Calculated properties

- LaSnO, (100) film, about 10 Å thick (on the ordered crystal's own axes), with Lu for the outermost La: HSE06 computed band-gap energy 0.00 eV
- Ag2Cu (P4/nmm): HSE06 computed band-gap energy 0.00 eV
- ordered Cs0.5Rb1.5PdH2 (Amm2): SCAN computed band-gap energy 1.24 eV
- Sr4Cu4Bi3Sb (Imm2): r2SCAN (remark: doubtful: the gap is so narrow that the bands may be crossed or inverted) computed band-gap energy 0.08 eV
- La2NiCuO6 (R-3), (11-20)-oriented surface, 5.4 Å film: HSE06 (remark: doubtful) computed band-gap energy 0.97 eV
- Au6Cu5In, (001) film, about 13 Å thick ({110} on the underlying cubic axes), with Ag for the outermost Au: HSE06 computed band-gap energy 0.00 eV
- SrNiS2O (Cmcm): HSE06 computed band-gap energy 0.00 eV
- Mg2CdHgTe4 (I-4): HSE06 computed band-gap energy 1.92 eV
- Ir4Pt4Cu5Ni (P1): PBEsol computed band-gap energy 0.00 eV
- CsYLuBr7 (Amm2): HSE06 computed band-gap energy 4.20 eV
- Cr2NiB2 (Immm): HSE06 computed band-gap energy 0.00 eV
- ordered In0.5Ga0.25Al0.25Te (C2), (100)-oriented surface, 7.0 Å film: HISS computed band-gap energy 1.95 eV
- Cu2SnCl6 (R3), sheet, 4 layers: HSE06+D3 computed band-gap energy 2.23 eV
- Tl3SeF (P21/m), (010)-oriented surface, 8.4 Å film: MS0 computed band-gap energy 1.82 eV
- Nb8In (I4/mmm), (100) surface, 9.8 Å film: HSE06 computed band-gap energy 0.00 eV
- LiAgHgSiSe4 (Pc): PBEsol computed band-gap energy 0.76 eV